Q: What does r2SCAN+rVV10 give for an unsupported (001) nanosheet comprising 12 cationic layers of orthorhombic Pca21-ZrO2 (polar axis c, 1×2 cell, with 1 × (O²⁻ added on the positive face and O²⁻ taken off on the negative face) per 53 Å² cell) (remark: not checked against measurements)?
A: The film-center polar displacement along the bulk polar direction divided by the bulk polar displacement is 109 %, the magnitude of the lateral cation–anion polar displacement at the film's mid-thickness is 0.003 Å and the mid-slab polar offset of cations from anions in the direction of the positive surface is 0.314 Å.

Task: estimate the r2SCAN+rVV10 result for a free-standing (111) film of 3 cation layers cut from polar orthorhombic (Pca21) Hf0.5Zr0.5O2 (polar axis c, Hf and Zr in alternate planes, with 4 H2O taken up on each face per 45 Å² cell) (remark: not checked against measurements).
Answer: film-center polar displacement along the bulk polar direction divided by the bulk polar displacement 76 %, magnitude of the lateral cation–anion polar displacement at the film's mid-thickness 0.218 Å and mid-slab polar offset of cations from anions in the direction of the positive surface 0.065 Å

Q: What does r2SCAN+rVV10 give for an unsupported (100) nanosheet comprising 4 cationic layers of orthorhombic Pca21-HfO2 (polar axis c, with 2 H2O taken up on each face per 25 Å² cell) (remark: not checked against measurements)?
A: The film-center polar displacement along the bulk polar direction divided by the bulk polar displacement is 103 %, the magnitude of the lateral cation–anion polar displacement at the film's mid-thickness is 0.295 Å and the out-of-plane cation–anion polar displacement magnitude δ_⊥ at the film center is 0.000 Å.

Task: estimate the r2SCAN+rVV10 result for a free-standing wurtzite (P6_3mc) AlN(10-10) slab with 6 cation layers (2×1 cell, with 3 HF taken up on each face per 31 Å² cell) (remark: not checked against measurements).
Answer: film-center polar displacement along the bulk polar direction divided by the bulk polar displacement 100 %, magnitude of the lateral cation–anion polar displacement at the film's mid-thickness 0.588 Å and out-of-plane cation–anion polar displacement magnitude δ_⊥ at the film center 0.000 Å

Q: What does r2SCAN+rVV10 give for a free-standing (11-20) film of 10 cation layers cut from wurtzite (P63mc) ZnO (bare) (remark: not checked against measurements)?
A: The film-center polar displacement along the bulk polar direction divided by the bulk polar displacement is 100 %, the magnitude of the lateral cation–anion polar displacement at the film's mid-thickness is 0.624 Å and the out-of-plane cation–anion polar displacement magnitude δ_⊥ at the film center is 0.000 Å.